DFT results

Calculations on ordered Cd₀.₈Zn₀.₂Se [R3m, rhombohedral] with Boltzmann equation in r2SCAN+rVV10 yield a r2SCAN BTE coherent share of κ_lat at 300 K of 3.00 %, a κL,max/κL,min at 300 K (r2SCAN, BTE) of 1.11, a lattice thermal conductivity along the least conductive direction at 300 K (BTE, r2SCAN) of 3.70 W/mK, a r2SCAN Boltzmann-equation mean phonon linewidth relative to frequency at 300 K of 2.30 % and a r²SCAN+rVV10 κl,avg at T = 300 K of 4 W/mK.

With Boltzmann equation in r2SCAN, we obtain for TbBiO₃ [R3c, rhombohedral] a r2SCAN BTE coherent share of κ_lat at 300 K of 10.60 %, a lattice thermal conductivity anisotropy κ_max/κ_min at 300 K (r2SCAN) of 1.09, a lowest directional κL at 300 K (r2SCAN) of 3.20 W/mK, a mean relative phonon linewidth at 300 K (r2SCAN) of 4.0 % and a directionally averaged lattice thermal conductivity κL at 300 K from the r2SCAN phonon BTE of 3.40 W/mK.

With Boltzmann equation in r2SCAN, we obtain for zircon-type LuVO₄ [I4₁/amd, tetragonal] a r2SCAN BTE coherent share of κ_lat at 300 K of 4.99 %, a κL,max/κL,min at 300 K (r2SCAN, BTE) of 1.21, a lattice thermal conductivity along the least conductive direction at 300 K (BTE, r2SCAN) of 6.44 W/mK, a r2SCAN Boltzmann-equation mean phonon linewidth relative to frequency at 300 K of 2.30 % and a directionally averaged lattice thermal conductivity κL at 300 K from the r2SCAN phonon BTE of 6.88 W/mK. In experiments on it, the thermal conductivity is 9.77 W/(m K) (zircon type, along c).

With Boltzmann equation in r2SCAN+rVV10, we obtain for La₃GaSe₆ [Cmc2₁, orthorhombic] a r2SCAN BTE coherent share of κ_lat at 300 K of 7.67 %, a κL,max/κL,min at 300 K (r2SCAN, BTE) of 1.26, a lattice thermal conductivity along the least conductive direction at 300 K (BTE, r2SCAN) of 1.86 W/mK, a r2SCAN Boltzmann-equation mean phonon linewidth relative to frequency at 300 K of 1.27 % and a r²SCAN+rVV10 κl,avg at T = 300 K of 2.14 W/mK.